Computed values

We ran PBEsol on Zr2Ta5C7 (space group C2/m) (+1.6% uniaxial strain along [001], other dimensions held) and found that its density of states within about 0.4 eV of the Fermi level is 0.303 states/eV per atom, its energy relative to the unstrained cell is 5.452 meV/atom and its uniaxial stress, positive in tension is 9.461 GPa.
When berlinite AlPO4 is calculated with RPBE, the mean electron effective mass is 0.52 m_e.